DFT results

Ti2CoNi3Si6 [Amm2], +1% uniaxial strain along [001] by MACE-MPA-0 (machine-learned potential) (remark: doubtful: it relaxed to a cell whose proportions differ from the given one's by over 8%) => energy difference ΔE with respect to the unstrained lattice 0.529 meV per atom, uniaxial stress (+ tensile, − compressive) 1.272 GPa
PtCd2Zn [P4/mmm], -2% uniaxial strain along [001] by LDA (remark: doubtful) => energy difference ΔE with respect to the unstrained lattice 1.539 meV per atom
ordered PbZr$_{0.5}$Ti$_{0.5}$O$_3$ [Pmm2], +1.6% biaxial strain in the (001) plane by GGA-PBEsol => energy difference ΔE with respect to the unstrained lattice 4.018 meV per atom, average of the two in-plane principal stresses (tension taken as positive) 3.215 GPa
TiZr$_2$S$_6$, nanosheet, +2.4% uniaxial strain in its plane, at right angles to a shortest lattice vector by PET-OMAD-S (machine-learned potential) => energy difference ΔE with respect to the unstrained lattice 4.430 meV per atom, 2D uniaxial stress σ (positive in tension) 1.606 N/m
W$_2$MoCrC$_4$ [Pmm2], -1.5% biaxial strain in the (001) plane, other dimensions held by MACE-MPA-0 (machine-learned potential) => energy difference ΔE with respect to the unstrained lattice 13.45 meV per atom, average of the two in-plane principal stresses (tension taken as positive) -14.87 GPa
CoAgSi$_2$ [Pmc2$_1$], -2% biaxial strain in the (100) plane by MACE-MPA-0 (machine-learned potential) (remark: doubtful: it relaxed to a cell whose proportions differ from the given one's by over 8%) => energy difference ΔE with respect to the unstrained lattice 3.600 meV per atom, average of the two in-plane principal stresses (tension taken as positive) -2.185 GPa
AuAgAl [R3m], +3.6% shear strain between [0001] and [11-20] by PET-OMat-S (machine-learned potential) => energy difference ΔE with respect to the unstrained lattice 2.688 meV per atom, shearing stress (τ) 1.380 GPa
RuNi2Cu2 [C2/m], +1.5% biaxial strain in the (100) plane by CHGNet 0.3.0 (machine-learned potential) => energy difference ΔE with respect to the unstrained lattice 3.163 meV per atom, average of the two in-plane principal stresses (tension taken as positive) 2.396 GPa
LuScSi$_2$O$_7$ [C2], +1.2% biaxial strain in the (100) plane by MACE-MPA-0 (machine-learned potential) => energy difference ΔE with respect to the unstrained lattice 2.532 meV per atom, average of the two in-plane principal stresses (tension taken as positive) 2.770 GPa
ordered In$_{0.5}$Al$_{0.5}$N [P3m1], +3% uniaxial strain along [0001] by PET-OMat-S (machine-learned potential) => energy difference ΔE with respect to the unstrained lattice 9.373 meV per atom, uniaxial stress (+ tensile, − compressive) 7.683 GPa
SnSi4C5 [R3m], +1% biaxial strain in the (10-10) plane by LDA => energy difference ΔE with respect to the unstrained lattice 3.334 meV per atom, average of the two in-plane principal stresses (tension taken as positive) 4.774 GPa
ordered Hg$_{0.5}$Zn$_{0.5}$S$_{0.75}$Se$_{0.25}$ [P3m1], -1.2% biaxial strain in the (11-20) plane by PET-OMat-S (machine-learned potential) => energy difference ΔE with respect to the unstrained lattice 1.945 meV per atom, average of the two in-plane principal stresses (tension taken as positive) -1.074 GPa
KLaBi [I4/mmm], +4.5% shear strain between [001] and [100] by PET-OMAD-S (machine-learned potential) => energy difference ΔE with respect to the unstrained lattice 1.963 meV per atom, shearing stress (τ) 0.348 GPa
ordered Cd$_{0.5}$Zn$_{0.5}$Te [P3m1], -1.5% uniaxial strain along [11-20] by GGA-PBEsol => energy difference ΔE with respect to the unstrained lattice 1.154 meV per atom, uniaxial stress (+ tensile, − compressive) -0.757 GPa
SnSb$_2$Te$_4$, nanosheet, -1.5% biaxial strain in its plane by GGA-PBEsol => energy difference ΔE with respect to the unstrained lattice 3.537 meV per atom, mean normal membrane stress (tension positive) -1.683 N/m
GaInN2 [R-3m], -3.6% biaxial strain in the (0001) plane by PET-MAD-S 1.6 (machine-learned potential) => energy difference ΔE with respect to the unstrained lattice 48.34 meV per atom, average of the two in-plane principal stresses (tension taken as positive) -20.88 GPa